We ran r²SCAN on a (1 0 0)-oriented α-yttrium sulfide fluoride surface (YSF termination above YSF) and found that its outer atoms move out from slab middle (Y) is -0.08 Å, its outer atoms move out from slab middle (S) is 0.07 Å and its outer atoms move out from slab middle (F) is 0.90 Å.

When a (0 1 0)-oriented TaNiS₅ surface (space group Cmcm) (S termination above 4 S) is calculated with r2SCAN+rVV10, the outer atoms move out from slab middle (S) is 0.00 Å.

When a (0 0 1)-oriented La₂Y₃Si₄ surface (space group P2₁/c) (a half-occupied layer of Y termination above La) is calculated with r²SCAN, the outer atoms move out from slab middle (Y) is -0.17 Å.

We ran r²SCAN on a (1 0 0)-oriented Ba₅Si₃ surface (space group P4/ncc) (Ba termination above Ba and Si) and found that its outer atoms move out from slab middle (Ba) is -0.24 Å.

We ran r²SCAN on a (0 1 0)-oriented Pd₂Se surface (space group C2/c) (Se termination above 2 Pd) and found that its outer atoms move out from slab middle (Se) is 0.33 Å.

We ran r²SCAN on a (1 1 0)-oriented UV₂Al₂₀ surface (space group Fd3̄m) (a half-occupied layer of VAl termination above 2 Al) and found that its outer atoms move out from slab middle (V) is 0.00 Å and its outer atoms move out from slab middle (Al) is -0.35 Å.

We ran r²SCAN on a (1 1 0)-oriented CaIr₂O₆ surface (space group Pnma) (O termination above O, O and O) and found that its outer atoms move out from slab middle (O) is 0.66 Å.

We ran r²SCAN on a (1 0 0)-oriented full-Heusler LuNi₂Sn surface (a half-occupied layer of Ni termination above LuSn) and found that its outer atoms move out from slab middle (Ni) is -0.39 Å.

We ran r²SCAN on a (0 1 0)-oriented Zn₅Al₃ surface (space group Cmmm) (a half-occupied layer of Zn₂Al₂ termination above Zn₃Al) and found that its outer atoms move out from slab middle (Zn) is -0.27 Å and its outer atoms move out from slab middle (Al) is -0.16 Å.

We ran r²SCAN on the (110) surface of TmCr4Al8 (space group I4/mmm) (ending in half a plane of Cr over 2 Al) and found that its outer atoms move out from slab middle (Cr) is -0.10 Å.

When a (1 1 0)-oriented VWMo₂ surface (space group Fm3̄m) (VWMo₂ termination above VWMo₂) is calculated with r²SCAN, the outer atoms move out from slab middle (V) is -0.12 Å, the outer atoms move out from slab middle (W) is -0.10 Å and the outer atoms move out from slab middle (Mo) is -0.03 Å.

We ran r²SCAN on a (1 1 0)-oriented Ag₅InF₈ surface (space group C2/m) (a half-occupied layer of Ag termination above Ag and F) and found that its outer atoms move out from slab middle (Ag) is -0.48 Å.

We ran r2SCAN+rVV10 on the (10-10) surface of Rb6HgSe4 (space group P63mc) (ending in 2 Rb over Se) and found that its outer atoms move out from slab middle (Rb) is -0.07 Å.

We ran r2SCAN+U on a (1 1 4̄)-oriented Ag₃FeV₂O₈ surface (space group C2/c) (O termination above O and O) and found that its outer atoms move out from slab middle (O) is -0.07 Å.

We ran r²SCAN on a (1 0 2)-oriented surface of LaCuOTe (lanthanum copper oxytelluride) (space group P4/nmm) (CuO termination above Te) and found that its outer atoms move out from slab middle (Cu) is -0.81 Å and its outer atoms move out from slab middle (O) is -0.17 Å.

We ran r²SCAN on the (0001) surface of K2IrF6 (space group P-3m1) (ending in K over 3 F) and found that its outer atoms move out from slab middle (K) is -0.18 Å.

We ran r2SCAN+U on a (1 1 0)-oriented CrTiWO₆ surface (space group P4₂nm) (O (out of 3 O) termination above 2 O (out of 3 O) and Cr₂Ti₂W₂O₆) and found that its outer atoms move out from slab middle (O) is 0.17 Å.

When a (1 0 2̄)-oriented Ca₃NbO₆ surface (space group P2₁/c) (a half-occupied layer of Ca termination above O) is calculated with r²SCAN, the outer atoms move out from slab middle (Ca) is -0.36 Å.

We ran r²SCAN on the (-113) surface of Ba4ZrN4 (space group P-1) (ending in N (out of Ba2ZrN2) over Ba (out of BaN), N (out of BaN), Ba2ZrN (out of Ba2ZrN2) and BaN) and found that its outer atoms move out from slab middle (N) is -0.57 Å.

When a (0 1 0)-oriented surface of Ag₃O₄ (silver(II,III) oxide) (space group P2₁/c) (O termination above Ag and O) is calculated with r²SCAN, the outer atoms move out from slab middle (O) is -0.15 Å.

When the (112) surface of BaSr2GaO4F (space group I4/mcm) (ending in half a plane of Ga2F2 over O) is calculated with r²SCAN, the outer atoms move out from slab middle (F) is -0.16 Å and the outer atoms move out from slab middle (Ga) is -0.40 Å.

We ran r²SCAN on a (0 0 1)-oriented AgZn₂GaO₄ surface (space group I4̄2m) (a half-occupied layer of Zn termination above 2 O) and found that its outer atoms move out from slab middle (Zn) is -0.67 Å.

We ran r2SCAN+rVV10 on a (1 0 0)-oriented NaBr·2H₂O surface (space group P2₁/c) (2 H termination above Br) and found that its outer atoms move out from slab middle (H) is 0.01 Å.

We ran r²SCAN on a (1 1 0)-oriented cubic scandium dodecaboride surface (a half-occupied layer of ScB₂ termination above 5 B) and found that its outer atoms move out from slab middle (Sc) is -0.24 Å and its outer atoms move out from slab middle (B) is -0.02 Å.

When a (0001)-oriented Ca₉Bi₃N₂ surface (space group P3̄m1) (Bi termination above 3 Ca) is calculated with r2SCAN+rVV10, the outer atoms move out from slab middle (Bi) is -0.11 Å.

We ran r²SCAN on the (101) surface of Cu3Si (space group I4/mmm) (ending in half a plane of Cu over Si, Cu and Cu) and found that its outer atoms move out from slab middle (Cu) is -0.17 Å.

We ran r²SCAN on a (1 0 0)-oriented PdAg₂S surface (space group Cmcm) (Ag termination above PdS) and found that its outer atoms move out from slab middle (Ag) is -0.29 Å.

We ran r2SCAN+rVV10 on a (2 0 1̄)-oriented MnNb₂Te₆ surface (space group C2/m) (Te termination above 2 Te) and found that its outer atoms move out from slab middle (Te) is -0.01 Å.

We ran r2SCAN+rVV10 on a (0 1 0)-oriented Er₆CoBr₁₀ surface (space group P1̄) (Br termination above Br and Er) and found that its outer atoms move out from slab middle (Br) is 0.01 Å.

We ran r2SCAN+U on the (010) surface of Fe2GeO5 (space group P-1) (ending in Fe2O4 over FeGe2O4) and found that its outer atoms move out from slab middle (O) is 0.00 Å.

We ran r2SCAN+rVV10 on a (0 1 0)-oriented C₁₂H₂₄MgO₂ surface (space group P1̄) (H (out of H₂C) termination above H (out of 4 H), H, a half-occupied layer of C, a half-occupied layer of C, 3 H (out of 4 H), H, HC (out of H₂C) and H₂C) and found that its outer atoms move out from slab middle (H) is 0.03 Å.

When a (1 1 0)-oriented rock-salt lanthanum monotelluride surface (space group Fm3̄m) (a half-occupied layer of LaTe termination above LaTe) is calculated with r2SCAN+rVV10, the outer atoms move out from slab middle (La) is -0.39 Å and the outer atoms move out from slab middle (Te) is 0.17 Å.